DFT results

reaction [Pd(H2O)4]²⁺(aq) + Br⁻(aq) ⇌ [PdBr(H2O)3]⁺(aq) + H2O
functional: ωB97M-V/C-PCM//B3LYP-D4 with no outer waters
remark: the same calculation in ωB97M-V/SMD missed its lab check
log stability constant (log₁₀ K) at 25 °C: 16.6

aqueous equilibrium [Cu(C3H4N2)2]⁺ + C3H4N2 ⇌ [Cu(C3H4N2)3]⁺, ligand, in any protonation state: imidazole
functional: PBE0-D3(BJ)/SMD//B3LYP-D4 with 12 explicit outer waters
remark: the same calculation in ωB97M-V/SMD missed its lab check; the method's mean absolute error on like measurements is 3.3 log units
log stability constant (log₁₀ K) at 25 °C: 0.9